Simulation summary

(101) surface of α-cristobalite SiO₂ with 4.9 Q³ silanols per nm², reaction O-AlCl2* + H2 → O-AlHCl* + HCl (co-reactant's ligand exchange; following O-H* + AlCl3 → O-AlCl2* + HCl; the grafted Al is bonded to one O and one OH of the surface), 1.63 nm² cell by rev-vdW-DF2//r²SCAN+rVV10 (remark: r2SCAN+rVV10 missed its lab check on barriers) => activation barrier (from the adsorbed state) 1.77 eV, transition-state energy (relative to the separated reactants) 1.68 eV, reverse barrier (from the adsorbed products) 0.50 eV